Hf2FeCoNi2GaAl in Pmm2, #25 | r2SCAN | calculated density 10.37 g/cm³ | average distance from each atom to its closest neighbor 2.603 Å | a-axis lattice constant 4.263 Å | unit-cell parameter b 4.268 Å | c-axis lattice parameter 6.038 Å | average Hf-site bond length (8 nearest neighbors) 2.613 Å